r2SCAN+rVV10 run on a-S-Se-Ge (36 at.% Se and 8 at.% Ge, balance S) (remark: a learned potential made the glass) finished: density = 2.989 g/cm³, Young's modulus = 10.3 GPa, mean coordination = 2.16, mean bond length = 2.213 Å, formation energy = 0.0197 eV/atom
r2SCAN+rVV10 run on a-In-Sn-Zr-W-O (cation ratio In:Sn:Zr:W = 52:25:13:10) (remark: a learned potential made the glass) finished: density = 6.682 g/cm³, Young's modulus = 106 GPa, mean coordination of the cations = 5.85, mean bond length = 2.109 Å, formation energy = -2.09 eV/atom
r2SCAN+rVV10 run on a-Zr-Al-Ge-O (cation ratio Zr:Al:Ge = 62:20:18) (remark: a learned potential made the glass) finished: density = 4.956 g/cm³, Young's modulus = 135 GPa, mean coordination of the cations = 5.79, mean bond length = 2.037 Å, formation energy = -3.22 eV/atom
r2SCAN+rVV10 run on a-In-W-Zr-O (cation ratio In:W:Zr = 85:10:5) (remark: a learned potential made the glass) finished: density = 6.948 g/cm³, Young's modulus = 106 GPa, mean coordination of the cations = 5.69, mean bond length = 2.132 Å, formation energy = -1.96 eV/atom
r2SCAN run on Fe₃NbSi metallic glass (remark: a learned potential made the glass) finished: density = 7.298 g/cm³, mean coordination = 12.4, mean bond length = 2.653 Å, formation energy = -0.0808 eV/atom
a learned potential run on a-Te-As-Ge-Se (27 at.% As, 14 at.% Ge and 10.6 at.% Se, balance Te) finished: density = 5.073 g/cm³, number density = 30.40 atoms/nm³, mean coordination = 2.62
r2SCAN+rVV10 run on a-HZO (Hf:Zr = 64:36) (remark: a learned potential made the glass) finished: density = 8.020 g/cm³, Young's modulus = 148 GPa, mean coordination of the cations = 6.39, mean bond length = 2.114 Å, formation energy = -3.70 eV/atom
r2SCAN+rVV10 run on a-Si₂₉.₆La₆.₈Mg₅.₉O₂₂.₅N₃₅.₂ (remark: a learned potential made the glass) finished: density = 3.702 g/cm³, Young's modulus = 144 GPa, mean coordination of the cations = 4.59, mean bond length = 1.985 Å, formation energy = -1.95 eV/atom
a learned potential run on amorphous As24Sb23Si11.5Te41.5 finished: density = 5.300 g/cm³, number density = 31.24 atoms/nm³, mean coordination = 2.931
r2SCAN+rVV10 run on a-Al-Mg-Si-O (cation ratio Al:Mg:Si = 57:33:10) (remark: a learned potential made the glass) finished: density = 3.003 g/cm³, Young's modulus = 133 GPa, mean coordination of the cations = 4.53, mean bond length = 1.867 Å, formation energy = -3.12 eV/atom
r2SCAN+rVV10 run on a-IGZO (In:Zn:Ga = 64:24:12) (remark: a learned potential made the glass) finished: density = 6.527 g/cm³, Young's modulus = 107 GPa, mean coordination of the cations = 5.17, mean bond length = 2.097 Å, formation energy = -1.76 eV/atom
r2SCAN+rVV10 run on a-Hf-La-Si-Ti-O (cation ratio Hf:La:Si:Ti = 36:26:26:12) (remark: a learned potential made the glass) finished: density = 6.168 g/cm³, Young's modulus = 93.5 GPa, mean coordination of the cations = 5.81, mean bond length = 2.129 Å, formation energy = -3.50 eV/atom
r2SCAN run on Co-Fe-Nb metallic glass (45 at.% Fe and 10 at.% Nb, balance Co) (remark: a learned potential made the glass) finished: density = 8.320 g/cm³, mean coordination = 12.8, mean bond length = 2.600 Å, formation energy = 0.0713 eV/atom
r2SCAN+rVV10 run on a-Se-As-Ge (26 at.% As and 22 at.% Ge, balance Se) (remark: a learned potential made the glass) finished: density = 4.420 g/cm³, Young's modulus = 18.4 GPa, mean coordination = 2.69, mean bond length = 2.419 Å, formation energy = -0.105 eV/atom
r2SCAN+rVV10 run on a-La-Zr-Nb-O (cation ratio La:Zr:Nb = 69:20:11) (remark: a learned potential made the glass) finished: density = 5.991 g/cm³, Young's modulus = 94.9 GPa, mean coordination of the cations = 6.64, mean bond length = 2.370 Å, formation energy = -3.64 eV/atom
r2SCAN+rVV10 run on a-IGZO (Zn:In:Ga = 56:39:5) (remark: a learned potential made the glass) finished: density = 6.271 g/cm³, Young's modulus = 109 GPa, mean coordination of the cations = 4.77, mean bond length = 2.064 Å, formation energy = -1.67 eV/atom